Simulation summary

According to r²SCAN, YPd4In3 (Im-3m) has a G of 29 GPa and an E-modulus of 81 GPa.

At the HSE level, orthorhombic TlCuSe (Pnma) shows a magnetic moment per atom of 0.0 μB/atom.